Calculated properties

1. MoNbAs3 (space group C2/m), neutral Mo-on-Nb antisite, 30-atom cell, from the pure elements: r²SCAN formation energy E_f 0.52 eV
2. GaAlSb₂ (space group #21), neutral Ga antisite on the Al site (site 2 of 2), pure-element reservoirs, 24-atom supercell: HSE (remark: doubtful: it includes the strain energy of another functional's geometry) formation energy E_f 0.07 eV
3. BaZrP2 (space group R-3m), neutral Li interstitial, 28-atom cell, from the pure elements: TM (remark: doubtful: it includes the strain energy of another functional's geometry) formation energy E_f -0.39 eV
4. Hf2VS4Te2, neutral V-on-Te antisite in a sheet, 27-atom cell, from the pure elements: HSE (remark: doubtful: it includes the strain energy of another functional's geometry) formation energy E_f 1.53 eV
5. NbW₃MoC₅ (space group #156), neutral missing Mo atom, pure-element reservoirs, 40-atom supercell: HSE (remark: doubtful: it includes the strain energy of another functional's geometry) formation energy E_f 6.62 eV
6. CuNiIrS₄ (space group #74), neutral interstitial Cu, pure-element reservoirs, 28-atom supercell: GGA-PBEsol formation energy E_f 0.86 eV
7. MgPb₄Se₅ (space group #12), neutral missing Se atom (site 3 of 3), pure-element reservoirs, 30-atom supercell: r²SCAN formation energy E_f 2.76 eV
8. YMnGe (space group #62), neutral missing Ge atom, pure-element reservoirs, 24-atom supercell: PET-OMat-S (machine-learned potential) formation energy E_f 3.14 eV
9. Hf3Zr7Ga3Sb3 (space group P-62m), neutral Ga-on-Hf antisite, 32-atom cell, from the pure elements: r2SCAN+D3(BJ)-ATM formation energy E_f 1.66 eV
10. Ge7SiC4 (space group P3m1), neutral C vacancy (site 1 of 4), 36-atom cell, from the pure elements: BEEF-vdW (remark: doubtful: it includes the strain energy of another functional's geometry) formation energy E_f -3.45 eV
11. ditantalum pentoxide (space group #65), neutral missing O atom (site 2 of 3), supercell of 28 atoms, under tantalum-rich conditions: r²SCAN (remark: doubtful: it includes the strain energy of another functional's geometry) formation energy E_f 1.90 eV
12. CaNi₄Al₈ (space group #12), neutral Ca antisite on the Ni site, pure-element reservoirs, 26-atom supercell: MACE-MPA-0 (machine-learned potential) formation energy E_f 4.39 eV